Computed values

C vacancy near the interface of SiO2 on 4H-SiC(1-100), 5.6 Å into the 4H-SiC from interface 1, at a site bonded to 4 Si
functional: DFT-r2SCAN
remark: one site in one model; not converged with the cell's size; an unsure charge correction; the same calculation in HSE06 missed its lab check
(0/-3) charge transition level above the VBM of 4H-SiC: 1.92 eV
(-3/-4) charge transition level above the VBM of 4H-SiC: 2.27 eV